Q: What does r2SCAN+D3(BJ) give for trigonal V3SnSe8 (P-3m1, #164) (remark: doubtful: the cell and its end members may not have kept one structure)?
A: The energy of mixing from SnSe2 and VSe2 in the P-3m1 structure is 71.65 meV/atom.